Simulation summary

Calculations on a (100) slab in vacuum with 8 cation layers cleaved from bulk rock-salt MgO (space group Fm-3m) (2×2 supercell, 4 H2O adsorbed on each surface per 35 Å² cell) with r²SCAN+rVV10 (remark: not checked against measurements) yield an avg. bond length of surface O (CN = 5) of 2.06 angstrom, a mean Bader charge of 5-coordinate oxygen at the surface of -1.65 e, a mean OH–cation bond distance for surface OH with 1 cation neighbour of 2.09 angstrom, a mean QTAIM charge of surface OH with 1 nearest-neighbour cation of -0.75 e, an average bond length d_avg between surface OH and its 5 coordinating cations of 2.19 angstrom and an average Bader charge of surface OH bonded to 5 cations of -0.89 e. Calculations on the reaction Mo(MeCp)(CO)2(NO) → C8H6MoNO3* + H* (by C-H scission; Mo(MeCp)(CO)2(NO) = dicarbonyl(methylcyclopentadienyl)(nitrosyl)molybdenum) on Cu2O(100) with bridging OH at an areal density of 5.6/nm², standing in for copper's native oxide (1.43 nm² slab cell, gas phase at 10 Pa) with transition-state theory on r²SCAN+rVV10 (remark: this method missed its lab check on sticking probabilities; a by-product's leaving isn't counted; a lower path may exist; the product can fall back, so it assumes a further step that takes 1 s; with estimated vibrations) yield a log10 of the net rate per site in s⁻¹ at 150 °C, ignoring competing reactions of -10.4, a log10 of the net rate per site in s⁻¹ at 250 °C, ignoring competing reactions of -11.1, a log10 of the net rate per site in s⁻¹ at 350 °C, ignoring competing reactions of -11.7 and a log10 of the net rate per site in s⁻¹ at 450 °C, ignoring competing reactions of -12.1.